First-principles data

Task: estimate the r2SCAN molecular dynamics result for the recoil ejection of H from the surface of HF-modified H:Si(100)-(2×1) (3.4 added HF/nm², originally one H per dimer atom) (kick along the outward normal to the H atom, which has 1 H-Si bond to the surface and lies 1.92 Å below the highest atom, 1.18 nm² cell at 0 K) (remark: this method missed its lab check on differences between elements' cohesive energies).
Answer: recoil ejection threshold 3.61 eV and recoil-threshold to frozen-atom-removal energy ratio 1.03

Q: What does r2SCAN molecular dynamics give for the recoil ejection of H from the surface of H-saturated 4H-SiC(0001) in which each topmost Si carries one H (kick along the outward normal to the H atom, which has 1 H-Si bond to the surface and is outermost, 0.98 nm² cell at 0 K) (remark: not checked against measurements)?
A: The recoil ejection threshold is 3.97 eV and the recoil-threshold to frozen-atom-removal energy ratio is 1.01.

Q: What does r2SCAN molecular dynamics give for the recoil ejection of SiF from the surface of Si₀.₅Ge₀.₅(100)-2×1:H (one per dimer atom) after H→F exchange at 0.8 per nm² (kick along the outward normal to the group SiF as a whole, which has 2 Si-Si and 1 Si-Ge bonds to the surface and whose Si lies 1.57 Å below the highest atom, 1.22 nm² cell at 0 K) (remark: not checked against measurements; a weaker kick sends it skimming sideways, and might free it in the end; the threshold for a recoil of one of its atoms alone could be quite different)?
A: The recoil ejection threshold is 8.30 eV and the recoil-threshold to frozen-atom-removal energy ratio is 1.32.

Q: What does r2SCAN molecular dynamics give for the recoil ejection of Ru from the surface of O/Ru(0001) at a coverage of 7.9 atoms/nm² (kick along the outward normal to the Ru atom, which has 9 Ru-Ru and 2 Ru-O bonds to the surface and lies 1.16 Å below the highest atom, 0.76 nm² cell at 0 K) (remark: this method missed its lab check on differences between elements' cohesive energies; it probably has to squeeze past another atom)?
A: The recoil ejection threshold is 10.9 eV and the recoil-threshold to frozen-atom-removal energy ratio is 1.22.